Calculations on the carbon-containing Σ75 asymmetric boundary (3 -4 0)/(2 -11 10) (52.2° misorientation) in RuAl (CsCl type) (lowest-energy configuration found, 1.5 solute atoms/nm²) with RPBE (remark: not checked against measurements) yield a mean segregation energy per solute atom (segregated state minus most stable site in bulk RuAl) of -1.39 eV.